First-principles data

According to r2SCAN, a neutral Y interstitial in Y2ZrPd9 in P4/mmm (24-atom supercell, referenced to the pure elements) (remark: doubtful) has a defect formation enthalpy ΔHf of 7.47 eV.
According to r2SCAN, the BaAg2Al2(100) surface in P4/nmm (slab thickness = 9.2 Å) has a mean NN distance of 2.792 angstrom, an extent of the slab's atomic coordinates along the surface normal of 7.187 angstrom and a shortest interatomic contact of 2.552 angstrom.
According to HSE06, a Hg substitutional on B (site 3 of 3) in BeB2C2 in Pmmn (1-in-16 replacement) (remark: doubtful: it includes the strain energy of another functional's geometry) has a substitution energy E_sub of 8.96 eV.
At the rMGGAC level, RbCsAu4P2 in F222 shows a computed band gap of 1.47 eV.
According to SG4, Al substituting for In (11-fold site) in ScAuIn5 in P4/mmm (1 in 20) (remark: doubtful: it includes the strain energy of another functional's geometry) has a substitution energy E_sub of 0.06 eV.
At the LDA level, Mg substituting for Bi (next to 1 Sb and 5 Se) in Bi3SbSe3 in P21/m (1 in 12) (remark: doubtful: it includes the strain energy of another functional's geometry) shows a substitution energy E_sub of -0.81 eV.
According to HSE06, the Ruddlesden-Popper Ba2SnO4(100) surface (slab thickness = 6.2 Å) has a computed band gap of 3.05 eV.
At the r2SCAN+SOC level, the neutral C interstitial in Ru5Pt7 in Cm (supercell size: 36 atoms) shows an electronic density of states near the Fermi level (within about 0.4 eV) of 0.967 states/eV per atom.
At the PET-OMat-S (machine-learned potential) level, a neutral Al-on-Sb antisite (site 2 of 2) in Al5P2Sb3 in I-4m2 (50-atom cell, from the pure elements) shows a defect formation enthalpy ΔHf of 2.26 eV.
According to LDA, NiZn13 in C2/m has a computed band gap of 0.00 eV.
At the r2SCAN+D4+SOC level, a neutral Hg vacancy (next to 1 S and 3 Se) in Hg4SSe3 in Pmm2 (32-atom cell, from the pure elements) (remark: doubtful: it includes the strain energy of another functional's geometry) shows a defect formation enthalpy ΔHf of 2.16 eV.
At the r2SCAN level, the Au2Ag3Zn6(001) surface in C2/m (slab thickness = 10.0 Å) shows an E_surf of 0.89 J m⁻².
According to optB88-vdW, a Cd substitutional on Mg in Ba2MgAu3Zn4 in P-4m2 (1-in-4 replacement) (remark: doubtful: it includes the strain energy of another functional's geometry) has a substitution energy E_sub of 0.06 eV.
According to r2SCAN, TaPt4 in I4/m has a ΔHf of -0.59 eV/atom.
According to PET-OMat-S (machine-learned potential), a neutral Nb vacancy defect (site 1 of 2) in Ti3Nb2Ru6Al in Pmm2 (24-atom supercell, referenced to the pure elements) has a defect formation enthalpy ΔHf of 2.27 eV.
According to HSE12s, the PbCO2Cl(110) surface in C2/m (slab thickness = 4.1 Å) has a computed Eg^dir of 4.939 eV.